Simulation summary

When polar orthorhombic (Pca21) Hf0.5Zr0.5O2 with Sc on 3.12% of the cation sites and F on 1.56% of the anion sites (stress-free, one quasi-random Zr16Hf15ScO63F cell, single domain, axis 1 the long one and 3 along the polarization as counted from fluorite) is calculated with PBEsol (remark: not checked against measurements), the stiffness tensor element c$_{44}$ is 85 GPa, the stiffness tensor element c$_{55}$ is 87 GPa and the stiffness tensor element c$_{66}$ is 125 GPa.
When polar orthorhombic (Pca21) Hf0.5Zr0.5O2 with Al on 9.38% of the cation sites and V on 9.38% of the cation sites (stress-free, one quasi-random Hf13Zr13Al3V3O64 cell, single domain, axis 1 the long one and 3 along the polarization as counted from fluorite) is calculated with LDA (remark: not checked against measurements), the stiffness tensor element c$_{44}$ is 70 GPa, the stiffness tensor element c$_{55}$ is 46 GPa and the stiffness tensor element c$_{66}$ is 89 GPa.
When polar orthorhombic (Pca21) Hf0.5Zr0.5O2 with uncompensated vacancies on 3.12% of the O sites ((001) film at -2% biaxial strain, one quasi-random Hf16Zr16O62 cell, single domain, axis 1 the long one and 3 along the polarization as counted from fluorite) is calculated with r²SCAN+rVV10 (remark: not checked against measurements), the stiffness tensor element c$_{44}$ is 96 GPa, the stiffness tensor element c$_{55}$ is 105 GPa and the stiffness tensor element c$_{66}$ is 152 GPa.
When polar orthorhombic (Pca21) HfO2 with Gd on 12.5% of the cation sites and F on 6.25% of the anion sites (stress-free, one quasi-random Hf28Gd4O60F4 cell, single domain, axis 1 the long one and 3 along the polarization as counted from fluorite) is calculated with LDA (remark: not checked against measurements), the stiffness tensor element c$_{44}$ is 85 GPa, the stiffness tensor element c$_{55}$ is 90 GPa and the stiffness tensor element c$_{66}$ is 124 GPa.
When the polar Pca2₁ phase of HfO$_{2}$ with 6.25 cat.% Y and 3.12 cat.% Mo (no applied stress, random alloy modelled by one Hf$_{29}$Y$_{2}$MoO$_{64}$ SQS, single-domain, axis convention: 1 the longest axis, 3 parallel to P on the fluorite-referenced branch) is calculated with HSE06 (remark: not checked against measurements), the stiffness tensor element c$_{44}$ is 93 GPa, the stiffness tensor element c$_{55}$ is 80 GPa and the stiffness tensor element c$_{66}$ is 123 GPa.
We ran r²SCAN+rVV10 on Ca-substituted polar orthorhombic Hf$_{0.5}$Zr$_{0.5}$O$_{2}$ with Ca on 3.12% of cation sites, having compensating vacancies on 1.56% and uncompensated vacancies on 1.56% of its O sites (no applied stress, random alloy modelled by one Zr$_{16}$Hf$_{15}$CaO$_{62}$ SQS, single-domain, axis convention: 1 the longest axis, 3 parallel to P on the fluorite-referenced branch) (remark: not checked against measurements) and found that its stiffness tensor element c$_{44}$ is 84 GPa, its stiffness tensor element c$_{55}$ is 83 GPa and its stiffness tensor element c$_{66}$ is 119 GPa.
We ran r2SCAN on Y/F co-substituted polar orthorhombic HfO$_{2}$, Y at 3.12% of the cation sublattice and F at 1.56% of the anion sublattice (no applied stress, random alloy modelled by one Hf$_{31}$YO$_{63}$F SQS, single-domain, axis convention: 1 the longest axis, 3 parallel to P on the fluorite-referenced branch) (remark: not checked against measurements) and found that its stiffness tensor element c$_{44}$ is 95 GPa, its stiffness tensor element c$_{55}$ is 91 GPa and its stiffness tensor element c$_{66}$ is 133 GPa.
We ran PBEsol on polar orthorhombic (Pca21) Hf0.5Zr0.5O2 with Al on 6.25% of the cation sites and Ta on 6.25% of the cation sites ((001) film at 0% biaxial strain, one quasi-random Hf14Zr14Al2Ta2O64 cell, single domain, axis 1 the long one and 3 along the polarization as counted from fluorite) (remark: not checked against measurements) and found that its stiffness tensor element c$_{44}$ is 82 GPa, its stiffness tensor element c$_{55}$ is 75 GPa and its stiffness tensor element c$_{66}$ is 115 GPa.
When polar orthorhombic (Pca21) HfO2 with Y on 12.5% of the cation sites and compensating vacancies on 3.12% of the O sites ((001) film at +2% biaxial strain, one quasi-random Hf28Y4O62 cell, single domain, axis 1 the long one and 3 along the polarization as counted from fluorite) is calculated with r²SCAN+rVV10 (remark: not checked against measurements), the stiffness tensor element c$_{44}$ is 77 GPa, the stiffness tensor element c$_{55}$ is 53 GPa and the stiffness tensor element c$_{66}$ is 93 GPa.
We ran PBEsol on polar orthorhombic (Pca21) ZrO2 with Zn on 6.25% of the cation sites and W on 6.25% of the cation sites (stress-free, one quasi-random Zr28Zn2W2O64 cell, single domain, axis 1 the long one and 3 along the polarization as counted from fluorite) (remark: not checked against measurements) and found that its stiffness tensor element c$_{44}$ is 73 GPa, its stiffness tensor element c$_{55}$ is 72 GPa and its stiffness tensor element c$_{66}$ is 97 GPa.
When Y,Si-codoped polar orthorhombic (Pca2_1) ZrO$_{2}$ with Y on 12.5% and Si on 6.25% of the cation sites and compensating vacancies on 3.12% of the O sites (no applied stress, random alloy modelled by one Zr$_{26}$Y$_{4}$Si$_{2}$O$_{62}$ SQS, single-domain, axis convention: 1 the longest axis, 3 parallel to P on the fluorite-referenced branch) is calculated with PBEsol (remark: not checked against measurements), the stiffness tensor element c$_{44}$ is 52 GPa, the stiffness tensor element c$_{55}$ is 55 GPa and the stiffness tensor element c$_{66}$ is 82 GPa.
When polar orthorhombic (Pca21) Hf0.5Zr0.5O2 with Li on 6.25% of the cation sites and compensating vacancies on 4.69% of the O sites (stress-free, one quasi-random Hf15Zr15Li2O61 cell, single domain, axis 1 the long one and 3 along the polarization as counted from fluorite) is calculated with r2SCAN (remark: not checked against measurements; the polar phase is strongly distorted), the stiffness tensor element c$_{44}$ is 66 GPa, the stiffness tensor element c$_{55}$ is 58 GPa and the stiffness tensor element c$_{66}$ is 77 GPa.
We ran r²SCAN+rVV10 on La/H co-substituted polar orthorhombic HfO$_{2}$, La at 3.12% of the cation sublattice and H at 1.56% of the anion sublattice (no applied stress, random alloy modelled by one Hf$_{31}$LaO$_{63}$H SQS, single-domain, axis convention: 1 the longest axis, 3 parallel to P on the fluorite-referenced branch) (remark: not checked against measurements) and found that its stiffness tensor element c$_{44}$ is 97 GPa, its stiffness tensor element c$_{55}$ is 95 GPa and its stiffness tensor element c$_{66}$ is 134 GPa.
When polar orthorhombic (Pca21) Hf0.5Zr0.5O2 with Mg on 6.25% of the cation sites and W on 6.25% of the cation sites (stress-free, one quasi-random Hf14Zr14Mg2W2O64 cell, single domain, axis 1 the long one and 3 along the polarization as counted from fluorite) is calculated with r²SCAN+rVV10 (remark: not checked against measurements), the stiffness tensor element c$_{44}$ is 87 GPa, the stiffness tensor element c$_{55}$ is 83 GPa and the stiffness tensor element c$_{66}$ is 120 GPa.
When polar Pca2₁ Hf$_{0.5}$Zr$_{0.5}$O$_{2}$ containing Eu on 12.5% of cation sites together with compensating O-site vacancies on 3.12% of O sites (no applied stress, random alloy modelled by one Hf$_{14}$Zr$_{14}$Eu$_{4}$O$_{62}$ SQS, single-domain, axis convention: 1 the longest axis, 3 parallel to P on the fluorite-referenced branch) is calculated with HSE06 (remark: not checked against measurements), the stiffness tensor element c$_{44}$ is 76 GPa, the stiffness tensor element c$_{55}$ is 56 GPa and the stiffness tensor element c$_{66}$ is 96 GPa.
We ran r2SCAN on polar orthorhombic (Pca21) ZrO2 with Ge on 3.12% of the cation sites and Ce on 3.12% of the cation sites (stress-free, one quasi-random Zr30GeCeO64 cell, single domain, axis 1 the long one and 3 along the polarization as counted from fluorite) (remark: not checked against measurements) and found that its stiffness tensor element c$_{44}$ is 79 GPa, its stiffness tensor element c$_{55}$ is 70 GPa and its stiffness tensor element c$_{66}$ is 106 GPa.
We ran r²SCAN+rVV10 on polar orthorhombic (Pca21) Hf0.5Zr0.5O2 with Ti on 12.5% of the cation sites ((111) film at +2% biaxial strain, one quasi-random Hf14Zr14Ti4O64 cell, single domain, axis 1 the long one and 3 along the polarization as counted from fluorite) (remark: not checked against measurements) and found that its stiffness tensor element c$_{44}$ is 79 GPa, its stiffness tensor element c$_{55}$ is 29 GPa and its stiffness tensor element c$_{66}$ is 95 GPa.
When the polar Pca2₁ phase of Hf$_{0.5}$Zr$_{0.5}$O$_{2}$ with 6.25 cat.% Mg and 12.5 cat.% Ta (no applied stress, random alloy modelled by one Hf$_{13}$Zr$_{13}$Ta$_{4}$Mg$_{2}$O$_{64}$ SQS, single-domain, axis convention: 1 the longest axis, 3 parallel to P on the fluorite-referenced branch) is calculated with PBEsol (remark: not checked against measurements), the stiffness tensor element c$_{44}$ is 81 GPa, the stiffness tensor element c$_{55}$ is 80 GPa and the stiffness tensor element c$_{66}$ is 118 GPa.
We ran r2SCAN on o-Hf$_{0.5}$Zr$_{0.5}$O$_{2}$ (Pca2_1) anion-doped with Se on 6.25% of the anion sublattice (no applied stress, random alloy modelled by one Hf$_{16}$Zr$_{16}$O$_{60}$Se$_{4}$ SQS, single-domain, axis convention: 1 the longest axis, 3 parallel to P on the fluorite-referenced branch) (remark: not checked against measurements) and found that its stiffness tensor element c$_{44}$ is 43 GPa, its stiffness tensor element c$_{55}$ is 76 GPa and its stiffness tensor element c$_{66}$ is 98 GPa.